When Ru_i in diamond cubic silicon (charge -1, spin 1/2, about D2d symmetry, nucleus: Si with 4 Si at 2.36 Å, 6.09 Å from the atom with the most spin, mean of 8 alike) is calculated with HSE06 (remark: the isotropic part lacks core polarization), the isotropic hyperfine interaction with the ²⁹Si nucleus is 4.38 MHz and the silicon-29 dipolar hyperfine coupling constant (A∥ − A_iso)/2 is -0.24 MHz.